Simulation summary

Calculations on Ti₆Sc₂N (space group P3̄m1, no. 164) with PBEsol+DMFT yield a largest lasting moment of a d shell in the paramagnet of 0.180 μB, a largest instantaneous moment of a d shell of 1.646 μB and a mass enhancement of the quasiparticles of 1.200.
Calculations on Mn₃Si₄ (space group I4/mmm, no. 139) (antiferromagnetic order between adjacent (110) planes) with MS-B86bl yield a magnetic moment of 0.00 μB/atom.
Calculations on LaPdPtGe₂ (space group F222, no. 22) (F222 atomic arrangement) with PBEsol (remark: doubtful: the cells may differ in a second way, such as a distortion that only some of them made, so their differences needn't come from the stated change) yield an energy relative to the I-4m2 order of 2.050 meV/atom.
With HSE06+D3, we obtain for C₆H₈O₄ (space group P1, no. 1) ((010) in-plane biaxial strain of +2.4%) a computed band gap of 4.94 eV.